Calculated properties

According to the Bethe-Salpeter equation for an X-ray absorption spectrum (on r²SCAN's bands), alpha-BeSO4 has a cross-section at the first peak of the Be K edge by the Bethe-Salpeter equation of 20.2 Mb. According to the Bethe-Salpeter equation for an X-ray absorption spectrum (on r²SCAN's bands), ordered BeGe0.5Si0.5P2 (#82) (element: Be, site: Be2) (remark: at one of Be's 2 sites) has a cross-section at the first peak of the Be K edge by the Bethe-Salpeter equation of 4.80 Mb. At the the Bethe-Salpeter equation for an X-ray absorption spectrum (on r²SCAN's bands) level, CuBe2GaSe4 (#82) (remark: at one of Be's 2 sites) shows a cross-section at the first peak of the Be K edge by the Bethe-Salpeter equation of 9.90 Mb. At the the Bethe-Salpeter equation for an X-ray absorption spectrum (on r²SCAN's bands) level, BeIn2S4 (I-42m) shows a cross-section at the first peak of the Be K edge by the Bethe-Salpeter equation of 8.00 Mb. At the the Bethe-Salpeter equation for an X-ray absorption spectrum (on r²SCAN's bands) level, BeSiAsP (Cc) shows a cross-section at the first peak of the Be K edge by the Bethe-Salpeter equation of 4.80 Mb. At the the Bethe-Salpeter equation for an X-ray absorption spectrum (on r²SCAN's bands) level, ordered BeSnSb0.5P1.5 (#5) shows a cross-section at the first peak of the Be K edge by the Bethe-Salpeter equation of 4.70 Mb.